crystal; symmetry; system; method; net spin on all the Al atoms [electrons]; net spin on all the Ca atoms [electrons]; net spin on all the Ga atoms [electrons]; net spin on all the N atoms [electrons]
wurtzite AlN; P63mc; Ca on Al's site next to Ga on Al's site, charge +1, spin 1, about C1 symmetry; PBEsol on HSE06 geometries; 0.03; 0.09; 0.00; 1.88